At the RPBE level, La4AlTe3(1 0 0) surface [Pm-3m] (remark: on the La2AlTe side of (100), next to La) shows a dissociative adsorption barrier of gas-phase N2 (RPBE) of 0.21 eV. According to RPBE, Ba4SrNiBi2(1 0 0) surface [Pbam] (remark: on (100), next to Ba and Ni) has a dissociative adsorption barrier of gas-phase N2 (RPBE) of 0.86 eV, a RPBE activation energy for N2* dissociation of 1.60 eV, an E_TS for N2 dissociation in RPBE of 0.86 eV and a DFT-RPBE energy of side-by-side N2 dissociation products of -1.62 eV. According to RPBE, La2Rh2In(0 0 1) surface [P4/mbm] (remark: on (001), next to In, La and Rh) has a dissociative adsorption barrier of gas-phase N2 (RPBE) of 1.60 eV and a DFT-RPBE energy of side-by-side N2 dissociation products of -0.68 eV. At the RPBE level, Sm3Ru2GaGe2(0 1 0) surface [Cmcm] (remark: on (010), nearest to Ga) shows a dissociative adsorption barrier of gas-phase N2 (RPBE) of 0.54 eV, a RPBE activation energy for N2* dissociation of 1.15 eV, an E_TS for N2 dissociation in RPBE of 0.54 eV and a DFT-RPBE energy of side-by-side N2 dissociation products of -1.62 eV. At the RPBE level, NpHfC2(10-14) surface [R-3m] (remark: on (10−14), next to C and Np) shows a dissociative adsorption barrier of gas-phase N2 (RPBE) of 1.16 eV. According to RPBE, Fe2MnSi(2 1 1) surface [P42/mmc] (remark: on (211), next to Fe and Mn) has a dissociative adsorption barrier of gas-phase N2 (RPBE) of 0.48 eV, a RPBE activation energy for N2* dissociation of 0.97 eV, an E_TS for N2 dissociation in RPBE of 0.48 eV and a DFT-RPBE energy of side-by-side N2 dissociation products of -0.96 eV. According to RPBE, the (10-10) surface of CaMg4Zn [P-6m2] (remark: on the CaMg side of (10−10), nearest to Mg) has a dissociative adsorption barrier of gas-phase N2 (RPBE) of 0.19 eV. At the RPBE level, Sc2Co3Ga(10-12) surface [P63/mmc] (remark: on (10−12)) shows a dissociative adsorption barrier of gas-phase N2 (RPBE) of 0.00 eV.